With DFT (PBEsol), we obtain for neutral Va_In (site 2 of 2) in Pd12In3Sb in P4/mmm, No. 123 (32-site supercell, all Δμ = 0 relative to the elemental phases) an E_form of 3.63 eV.
Calculations on a neutral H interstitial in Y4RuIr2 in R-3m (28-atom cell, from the pure elements) with r2SCAN+D3(BJ) yield an E_form of -0.76 eV.
Calculations on neutral N_i in c-Hf3N4 (28-atom simulation cell, N-rich chemical potentials) with r2SCAN meta-GGA (remark: doubtful) yield an E_form of 4.25 eV.
With r2SCAN+D3(BJ)-ATM, we obtain for neutral Va_O (2-fold site) in K2MoO3S in C2/m, No. 12 (28-site supercell, all Δμ = 0 relative to the elemental phases) an E_form of 5.07 eV.
With MS-PBEl, we obtain for neutral Va_Se in HfSe in P63/mmc, No. 194 (36-atom simulation cell, Se-rich chemical potentials) (remark: doubtful: it includes the strain energy of another functional's geometry) an E_form of 3.81 eV.
Calculations on a neutral Mo vacancy (site 3 of 3) in NbMo11Al4 in I-42m (32-atom cell, from the pure elements) with r2SCAN meta-GGA yield an E_form of 3.81 eV.
With DFT (PBEsol), we obtain for neutral Va_Rh (next to 2 Pt, 6 Rh and 4 V) in VRh2Pt in Ama2, No. 40 (32-site supercell, all Δμ = 0 relative to the elemental phases) an E_form of 2.41 eV.
Calculations on a neutral Hf vacancy (site 2 of 3) in Hf5NbRu6 in Immm (24-atom cell, from the pure elements) with HSE06 hybrid DFT (remark: doubtful: it includes the strain energy of another functional's geometry) yield an E_form of 3.58 eV.
With MS-B86bl, we obtain for neutral Va_F in TaO2F in Imma, No. 74 (32-site supercell, all Δμ = 0 relative to the elemental phases) (remark: doubtful: it includes the strain energy of another functional's geometry) an E_form of 5.24 eV.
Calculations on neutral H_i in ordered Ba0.5Sr0.5GaAl in P4mm, No. 99 (24-site supercell, all Δμ = 0 relative to the elemental phases) with rMS-RPBEl (remark: doubtful: it includes the strain energy of another functional's geometry) yield an E_form of -0.30 eV.
With r2SCAN+D3(BJ), we obtain for neutral Va_Pt (site 1 of 2) in TaPt3Se8 in P-3m1, No. 164 (36-site supercell, all Δμ = 0 relative to the elemental phases) an E_form of 3.82 eV.
Calculations on neutral Va_Tl (6-fold site) in Cs2Tl3Br5 in C2/m, No. 12 (30-site supercell, all Δμ = 0 relative to the elemental phases) with r2SCAN meta-GGA yield an E_form of 2.40 eV.
With DFT (PBEsol), we obtain for neutral Va_W (site 1 of 4) in Ta2W4CN5 in P3m1, No. 156 (48-site supercell, all Δμ = 0 relative to the elemental phases) an E_form of 1.53 eV.
With r2SCAN meta-GGA, we obtain for neutral Va_S in Li2SO4 in Cmcm, No. 63 (42-site supercell, all Δμ = 0 relative to the elemental phases) an E_form of 9.34 eV.
Calculations on neutral Va_Si (9-fold site) in HfMoSi4 in P4/mmm, No. 123 (24-site supercell, all Δμ = 0 relative to the elemental phases) with DFT (PBEsol) (remark: doubtful: a label or description may not fit the structure that was computed) yield an E_form of 2.33 eV.
Calculations on neutral Va_Zn in ZnGaBi in F-43m, No. 216 (24-site supercell, all Δμ = 0 relative to the elemental phases) with DFT (PBEsol) (remark: doubtful) yield an E_form of -0.05 eV.
With PET-OMat-S (machine-learned potential), we obtain for a neutral Sr vacancy in SrMg2PtGe in I4mm (25-atom cell, from the pure elements) an E_form of 2.92 eV.
With DFT-LDA, we obtain for neutral Si_Sn (next to 1 C) in Sn2Si4C3Ge3 in Pm, No. 6 (24-site supercell, all Δμ = 0 relative to the elemental phases) (remark: doubtful: it includes the strain energy of another functional's geometry) an E_form of -0.62 eV.
Calculations on neutral Va_P (site 1 of 3) in ordered GaP0.75Sb0.25 in P3m1, No. 156 (32-site supercell, all Δμ = 0 relative to the elemental phases) with HSE06 hybrid DFT (remark: doubtful: it includes the strain energy of another functional's geometry) yield an E_form of 2.81 eV.
With DFT (PBEsol), we obtain for neutral Va_N (next to 4 Hf and 2 Ti) in ordered Hf0.25Zr0.25Ti0.5N in P4/mmm, No. 123 (32-site supercell, all Δμ = 0 relative to the elemental phases) an E_form of 3.50 eV.
Calculations on neutral Pt_Ga (5-fold site) in Y2PtCu4Ga3 in P-4m2, No. 115 (30-site supercell, all Δμ = 0 relative to the elemental phases) with HSE06 hybrid DFT (remark: doubtful: it includes the strain energy of another functional's geometry) yield an E_form of -0.36 eV.
Calculations on neutral O_i in K2Ag2TiS4 in C222, No. 21 (36-site supercell, all Δμ = 0 relative to the elemental phases) with r2SCAN meta-GGA yield an E_form of -0.72 eV.
Calculations on neutral Va_N in Ca2La4As3N2 in I4/mmm, No. 139 (33-site supercell, all Δμ = 0 relative to the elemental phases) with PET-OMAD-S (machine-learned potential) yield an E_form of 2.55 eV.
Calculations on neutral Va_O in BaH4O2Br2 in C2/c, No. 15 (36-site supercell, all Δμ = 0 relative to the elemental phases) with DFT (PBEsol) yield an E_form of 3.57 eV.
Calculations on neutral Ag_i in AgAlO2 in I-42d, No. 122 (32-site supercell, all Δμ = 0 relative to the elemental phases) with r2SCAN meta-GGA yield an E_form of 3.41 eV.
With BEEF-vdW, we obtain for neutral Va_Si in Ti3FeAl3Si2 in P31m, No. 157 (27-site supercell, all Δμ = 0 relative to the elemental phases) (remark: doubtful: it includes the strain energy of another functional's geometry) an E_form of 2.07 eV.
Calculations on neutral Va_Pt (next to 2 Al and 10 Pt) in Pt5Al in P-62m, No. 189 (36-atom simulation cell, Al-rich chemical potentials) with r2SCAN+SOC (remark: doubtful: it includes the strain energy of another functional's geometry) yield an E_form of 0.68 eV.
With MS1, we obtain for neutral Au_La in Ba3LaAu4 in P4/mmm, No. 123 (32-site supercell, all Δμ = 0 relative to the elemental phases) (remark: doubtful: it includes the strain energy of another functional's geometry) an E_form of 1.97 eV.
With PET-MAD-S 1.6 (machine-learned potential), we obtain for neutral Hf_V in HfTaV2Ge2 in P4mm, No. 99 (24-site supercell, all Δμ = 0 relative to the elemental phases) an E_form of 0.55 eV.
With DFT (PBEsol), we obtain for neutral Cu_Ga in Ta4CuGa in P4/mcc, No. 124 (24-site supercell, all Δμ = 0 relative to the elemental phases) an E_form of 0.84 eV.
Calculations on neutral Cu_Ru in Sc4RuCu2Zn in R-3m, No. 166 (32-site supercell, all Δμ = 0 relative to the elemental phases) with SevenNet-0 (machine-learned potential) yield an E_form of 0.72 eV.
Calculations on a neutral Rh-on-Zn antisite (next to 12 Zn) in RhZn7 in Fm-3m (32-atom cell, Rh-rich) with r2SCAN meta-GGA yield an E_form of -1.49 eV.